Calculated properties

Hf₃NbO₈ [#38], -3% strain along [010], no Poisson relaxation | DFT-PBEsol (remark: doubtful: the average over energy may be far from the value at the Fermi level itself, and can even change the other way) | density of states within about 0.4 eV of the Fermi level 0.315 states/eV per atom
TaWMo₂S₈ [#25] | GFN1-xTB (tight binding) | density of states within about 0.4 eV of the Fermi level 0.306 states/eV per atom | shear modulus (Hill average) 28.71 GPa | Young's modulus (Hill average) 74.03 GPa
Ti₃Mo₃C₂N₄ [#156] | optB86b-vdW | density of states within about 0.4 eV of the Fermi level 0.434 states/eV per atom
Al₈C₃N₄ [#166] | r²SCAN+D4 | density of states within about 0.4 eV of the Fermi level 0.089 states/eV per atom
NbW2MoS8 [P3m1], at 4 GPa | DFT-r2SCAN (remark: doubtful) | density of states within about 0.4 eV of the Fermi level 0.179 states/eV per atom
HfNb₃O₈ [#71], (001) in-plane biaxial strain of -0.8% | DFT-PBEsol | density of states within about 0.4 eV of the Fermi level 0.511 states/eV per atom | energy relative to the unstrained cell 2.626 meV/atom | mean in-plane stress, positive in tension -4.458 GPa
Pd₄SiGe₃ [#11] | DFT-PBE | density of states within about 0.4 eV of the Fermi level 0.284 states/eV per atom
Si₇C₆Ge [#8] | AM05 | density of states within about 0.4 eV of the Fermi level 0.131 states/eV per atom
WTiV2O8 [P2/m], at 4 GPa | DFT-PBEsol | density of states within about 0.4 eV of the Fermi level 0.450 states/eV per atom | spin polarisation near the Fermi level 77.14 % | largest spin moment on one atom 1.541 μB
ZrW₃Si₈ [#8] | DFT-r2SCAN | density of states within about 0.4 eV of the Fermi level 0.373 states/eV per atom
CrTiCN [#47] | DFT (LDA) | density of states within about 0.4 eV of the Fermi level 0.367 states/eV per atom | largest spin moment on one atom 1.841 μB
Si₇C [#12], (001) in-plane biaxial strain of +2.25% | DFT-r2SCAN | density of states within about 0.4 eV of the Fermi level 0.065 states/eV per atom | energy relative to the unstrained cell 12.90 meV/atom | mean in-plane stress, positive in tension 5.120 GPa
spinel LiV₂O₄ | DFT (LDA) | density of states within about 0.4 eV of the Fermi level 0.678 states/eV per atom | spin polarisation near the Fermi level 55.45 % | largest spin moment on one atom 0.987 μB
Pd₇Al₂Ga₂ [#187], using the Ni₇Al₂Ga₂ cell parameters | DFT-PBEsol | density of states within about 0.4 eV of the Fermi level 0.311 states/eV per atom
CaZn₂ [#194] | DFT-PBEsol | density of states within about 0.4 eV of the Fermi level 0.485 states/eV per atom
NbSi2C3 [P3m1], -1.2% biaxial strain in the (11-20) plane | DFT-r2SCAN | density of states within about 0.4 eV of the Fermi level 0.274 states/eV per atom | energy relative to the unstrained cell 4.960 meV/atom | mean in-plane stress, positive in tension -5.713 GPa
Sr₃Ru₂O₅Br₂ [#139] | DFT-PBEsol | density of states within about 0.4 eV of the Fermi level 0.623 states/eV per atom
Li₃V₃S₅Se [#8], (001) in-plane biaxial strain of +1.5% | DFT-PBE | density of states within about 0.4 eV of the Fermi level 0.517 states/eV per atom
TaWMo₂Se₈ [#187], (112̄0) in-plane biaxial strain of -1.5% | PBE+D3(BJ) | density of states within about 0.4 eV of the Fermi level 0.205 states/eV per atom | energy relative to the unstrained cell 3.963 meV/atom | mean in-plane stress, positive in tension -2.057 GPa
Mn₅B₂Si [#140] | vdW-DF | density of states within about 0.4 eV of the Fermi level 0.804 states/eV per atom | spin polarisation near the Fermi level 28.80 % | largest spin moment on one atom 1.763 μB
CoNi₄Si₁₀ [#166], +1.5% strain along [0001], no Poisson relaxation | DFT-PBE | density of states within about 0.4 eV of the Fermi level 0.247 states/eV per atom | energy relative to the unstrained cell 2.274 meV/atom | uniaxial stress, positive in tension 3.729 GPa
Nb₅N₆ [#193] | revPBE (remark: doubtful) | density of states within about 0.4 eV of the Fermi level 0.291 states/eV per atom
CoRu₃Si₈ [#166], using the CoNi₃Si₈ cell parameters | BLYP | density of states within about 0.4 eV of the Fermi level 0.479 states/eV per atom
HfZr₄Ti₃Si₈ [#6] | rev-vdW-DF2 | density of states within about 0.4 eV of the Fermi level 0.362 states/eV per atom